a-InGaZnO₄ (low density, 4.75 g/cc), O atom (bonded to 1 In and 2 Zn at 1.87 to 2.05 Å), defect-free, quenched sample 2
functional: r2SCAN
remark: such values missed their lab check; a learned potential made the glass
oxygen-17 quadrupolar coupling C_Q: 6.26 MHz
electric-field-gradient (EFG) asymmetry η: 0.27